According to DFT-r2SCAN, Al4GeS7 (space group Pmn21) has an E_form of -1.03 eV atom⁻¹. According to DFT-r2SCAN, CuP4O11 (space group P-1) has an E_form of -2.04 eV atom⁻¹. At the DFT-r2SCAN level, Li12UN6 (space group R-3) shows an E_form of -0.75 eV atom⁻¹. According to DFT-r2SCAN, Na2MgZn2Se4 (space group C2/m) has an E_form of -1.10 eV atom⁻¹. At the DFT-r2SCAN level, Ni4CoPdSe8 (space group F-43m) shows an E_form of -0.35 eV atom⁻¹. According to r2SCAN+rVV10, Tl3UBr2Cl6 (space group C2/m) has an E_form of -1.47 eV atom⁻¹. At the DFT-r2SCAN level, YMnFe (space group Imma) shows an E_form of 0.07 eV atom⁻¹. At the DFT-r2SCAN level, BaGa3Al4 (space group P4/mmm) shows an E_form of -0.26 eV atom⁻¹. At the DFT-r2SCAN level, CaMgAuGa (space group Cmc21) shows an E_form of -0.59 eV atom⁻¹. At the DFT-r2SCAN level, Pd5Pt4Ge4 (space group I4/m) shows an E_form of -0.42 eV atom⁻¹. At the r2SCAN+rVV10 level, C15H20N2O3 (space group Cc) shows an E_form of -0.25 eV atom⁻¹. At the r2SCAN+rVV10 level, CuGaTeSe (space group R3m) shows an E_form of -0.33 eV atom⁻¹.